Calculated properties

An ordered monolayer of the thiol C12H10S (R-SH → RS* + H*, R = biphenyl-4-yl, H* on a surface anion) on adsorbate-free monoclinic HfO2(001) surface was studied in optB88-vdW on rev-vdW-DF2 geometries (remark: this kind of calculation missed its lab check; at one density or more, includes a rearrangement of the surface), where its molecular surface concentration (2.53 or 3.79, whichever has the lower energy per molecule) equals 2.53 molecules/nm².
An ordered monolayer of the alcohol C8H18O (R-OH → RO* + ½ H2, R = octyl) on pristine Cu(111) was studied in BEEF-vdW on rev-vdW-DF2 geometries (remark: this kind of calculation missed its lab check), where its packing density with the lowest energy per molecule among 3.64, 4.55 and 5.21 equals 3.64 molecules/nm².